First-principles data

Sn on Hf's site next to interstitial Li in monoclinic HfO2 [P21/c] (charge 0, spin 1/2, about C1 symmetry, nucleus: O with 2 Hf at 2.03 to 2.13 Å, 1 Sn at 2.14 Å and 1 Li at 2.22 Å, 2.14 Å from the atom with the most spin) was studied in HSE06 (remark: this charge is never the stable one; the sign means little, as η is near 1), where its quadrupole coupling eQVzz/h of ¹⁷O equals 1.91 MHz and its field-gradient asymmetry η equals 0.96. Ga on Al's site next to N on O's site in θ-Al2O3 [C2/m] (charge 0, spin 1/2, on the Al site with 4 O at a mean 1.77 Å and the O site with 3 Al at a mean 1.79 Å, about C1 symmetry, nucleus: O with 3 Al at 1.76 to 1.89 Å, 2.6 Å from the atom with the most spin) was studied in r2SCAN on HSE06 geometries, where its quadrupole coupling eQVzz/h of ¹⁷O equals 2.85 MHz and its net spin on the atom (in its Voronoi cell) equals 0.062 electrons. Li on Ga's site next to Sn on Ga's site in β-Ga2O3 [C2/m] (charge +1, spin 1, on the Ga site with 4 O at a mean 1.84 Å and the Ga site with 6 O at a mean 2.00 Å, about Cs symmetry, nucleus: O with 2 Ga at 1.89 to 2.01 Å and 1 Li at 1.93 Å, with the most spin, mean of 2 alike) was studied in r2SCAN on HSE06 geometries, where its quadrupole coupling eQVzz/h of ¹⁷O equals -10.8 MHz and its net spin on the atom (in its Voronoi cell) equals 0.750 electrons. Within HSE06, Ti on Zr's site next to a vacancy of O in monoclinic ZrO2 [P21/c] (charge +1, spin 1/2, on the O site with 3 Zr at a mean 2.09 Å, about C1 symmetry, nucleus: O with 2 Zr at 2.00 to 2.12 Å and 1 Ti at 2.11 Å, 2.11 Å from the atom with the most spin) (remark: the sign means little, as η is near 1) is found to have a quadrupole coupling eQVzz/h of ¹⁷O of 1.82 MHz and a field-gradient asymmetry η of 0.96.